Simulation summary

crystal  space group  system  method  calculated widest gap near the Fermi level [eV]  calculated gap between filled and empty levels [eV]
PdK2S2  Cmc21  neutral Pd self-interstitial, 30-atom host supercell  r2SCAN  1.006  1.006